{"compound": "hexagonal lanthanum sesquioxide", "space_group": "P-3m1, no. 164", "system": "substitutional zinc impurity at the lanthanum site (ZnLa), charge -2, spin 1/2, about Cs symmetry, nucleus: La with 7 O at 2.39 to 2.73 Å, 5.54 Å from the atom with the most spin", "method": "PBEsol on HSE06 geometries", "remark": "this charge is never the stable one; the isotropic part lacks core polarization", "isotropic HFCC for lanthanum-139 [MHz]": 34.5, "¹³⁹La dipolar hyperfine term A_dip (A∥ = A_iso + 2A_dip) [MHz]": 1.00}